Within DFT (r2SCAN), Pd5Sn [Cmme] is found to have a stiffness matrix element C44 of 78.1 GPa, a stiffness matrix element C55 of 30.7 GPa and a stiffness matrix element C66 of 78.2 GPa.
SrZn2Br6 [C2/c] was studied in r²SCAN+rVV10, where its calculated energy band gap equals 3.96 eV.